Formula & Space group & System & Method & Remark & Result \\
\hline
NbC & P63/mmc & - & GGA-PBE & - & density of states within about 0.4 eV of the Fermi level 0.478 states/eV per atom \\
KCu4As2 & R-3m & Sn substituting for As, 1 in 8 & GGA-PBE & - & density of states within about 0.4 eV of the Fermi level 0.273 states/eV per atom \\
PtMoSe3Te & P3m1 & Bi substituting for Te, 1 in 4 & DFT-LDA & - & density of states within about 0.4 eV of the Fermi level 0.526 states/eV per atom \\
Cu3AgIn3Sn & Pmm2 & - & GGA-PBEsol & - & density of states within about 0.4 eV of the Fermi level 0.330 states/eV per atom \\
AlZn & P-6m2 & Ag_Al defect, site fraction 1/18 & GGA-PBEsol & doubtful & density of states within about 0.4 eV of the Fermi level 0.334 states/eV per atom \\
TiFeSb & F-43m & - & GGA-PBEsol & - & density of states within about 0.4 eV of the Fermi level 0.963 states/eV per atom; spin polarisation near the Fermi level -57.83 %; largest spin moment on one atom 1.109 μB \\
ordered W0.4Mo0.6N & P-6m2 & - & TPSS & - & density of states within about 0.4 eV of the Fermi level 0.573 states/eV per atom \\
HfPtSe4 & P-3m1 & Sn_Pt defect, site fraction 1/4 & rev-vdW-DF2 & doubtful: the average over energy may be far from the value at the Fermi level itself, and can even change the other way & density of states within about 0.4 eV of the Fermi level 0.107 states/eV per atom \\
CaAgGe & P-62m & In_Ag defect, 16.7% In-doped & TPSS & - & density of states within about 0.4 eV of the Fermi level 0.444 states/eV per atom \\
ordered Rb0.5K0.5Ba1.5Sr1.5 & Pm & - & GGA-PBEsol & - & density of states within about 0.4 eV of the Fermi level 1.386 states/eV per atom; energy of mixing from RbKBa6 and RbKSr6 in the P-6m2 structure -0.423 meV/atom \\
NaAgSc2Te2Se2 & P4/mmm & - & GGA-PBE & - & density of states within about 0.4 eV of the Fermi level 0.309 states/eV per atom \\
NiAl2 & P-3m1 & - & LDA+SOC & - & density of states within about 0.4 eV of the Fermi level 0.446 states/eV per atom \\
NbMoN2 & P-6m2 & neutral H_i defect, periodic cell with 36 atoms & GGA-PBEsol & - & density of states within about 0.4 eV of the Fermi level 0.425 states/eV per atom \\
Re2C & P6_3/mmc & neutral C_i defect, periodic cell with 24 atoms & r²SCAN & - & density of states within about 0.4 eV of the Fermi level 0.296 states/eV per atom \\
ordered Hf2ZrAl0.5Ga0.5 & Pmm2 & - & r²SCAN & - & density of states within about 0.4 eV of the Fermi level 0.861 states/eV per atom; energy of mixing from Hf2ZrAl and Hf2ZrGa in the Pmm2 structure 2.037 meV/atom \\
ordered TiSi0.5Ge0.5 & P-6m2 & As_Ge defect, 12.5% As-doped & GGA-PBE & doubtful: the average over energy may be far from the value at the Fermi level itself, and can even change the other way & density of states within about 0.4 eV of the Fermi level 0.587 states/eV per atom \\